First-principles data

a-InGaZnO4 obtained at a quenching rate of 3 K ps⁻¹, Zn atom (bonded to 4 O and 1 H; to 4 O without the defect; 1.74 Å from the defect) at an O vacancy holding one H (charge +1; as H on metal; the missing O was bonded to 1 In, 1 Ga and 2 Zn; nearest metals Zn at 1.7 Å, Zn at 1.8 Å, Ga at 2.1 Å, In at 3.0 Å and Zn at 3.2 Å) by LAK on r2SCAN geometries (remark: such values missed their lab check; a learned potential made the glass; includes a lasting rearrangement of the glass) → ⁶⁷Zn quadrupolar coupling constant C_Q 20.4 MHz